DFT results

Q: What does DFT-r2SCAN give for a neutral Ge-on-C antisite in Ge2CO2 [I-4m2, no. 119] (biaxial ε_∥ = -0.5%, (001) plane in the ordered lattice's basis, cell size 25 atoms) (remark: doubtful)?
A: The calculated largest energy gap near the Fermi level is 0.702 eV.

Q: What does DFT (LDA) give for GaSc2N3 [P-3m1, no. 164]?
A: The calculated largest energy gap near the Fermi level is 0.728 eV and the calculated E_gap (HOMO-LUMO) is 0.728 eV.